Simulation summary

WTa [No. 65], (010) surface plane, film thickness 11.6 Å
functional: MACE-MPA-0 (machine-learned potential)
surface energy: 2.79 J/m²

Pd2Si [No. 157], H_i^{0}, 27 atoms/cell
functional: DFT (r2SCAN)
DOS near EF (about ±0.4 eV): 0.143 states/eV per atom

MoTaGe2Si2 [No. 38]
functional: PW91
DOS near EF (about ±0.4 eV): 0.305 states/eV per atom

YLaSi [No. 139]
functional: PET-MAD-S 1.6 (machine-learned potential)
ΔEf: -0.64 eV atom⁻¹

AlB2-type TiB2 [No. 191], Sc_Ti, 1/8 substitution
functional: optB86b-vdW
DOS near EF (about ±0.4 eV): 0.133 states/eV per atom

SnGeSi2O8 [P1]
functional: MACE-MPA-0 (machine-learned potential)
G_VRH: 23.16 GPa
VRH-averaged elastic modulus E: 57.41 GPa
largest normal-mode wavenumber at the simulation cell's Brillouin-zone center: 1122 cm-1
E_mix (ref. GeSiO4 and SnSiO4, both C2): -7.080 meV/atom

NbTaN2 [No. 44], (100) surface plane, film thickness 8.9 Å
functional: DFT-PBE
surface energy: 2.97 J/m²

WMo2O9 [No. 164]
functional: DFT-PBE
average volume per atom: 14.0 Å^3/atom

Ti4C3 [No. 12], Pb_Ti (site 1 of 2), 25% Pb doping, +3% biaxial strain in the (10-10) plane
functional: DFT-PBE
DOS near EF (about ±0.4 eV): 0.591 states/eV per atom

L11 CuNi, H_i^{0}, 32-atom host supercell, Cu-rich regime
functional: DFT-PBEsol
energy of formation: -0.18 eV

Cd2SSe [No. 160], (11-20) surface plane, film thickness 6.4 Å
functional: DFT-PBE
theoretical energy gap: 1.59 eV

GdNiSi [P4/nmm], (100) surface, 10.1 Å film
functional: DFT-PBEsol
surface energy: 1.51 J/m²